pseudomorphic In0.5Ga0.5As layer on an InP(001) substrate, P atom (bonded to 4 In at 2.55 to 2.56 Å; 8.2 Å into the InP from the interface) in a stack / HSE (remark: one small model of the interface; the alloy is an ordered stand-in) / phosphorus partial atomic charge (IAO scheme, ground state) -0.32 e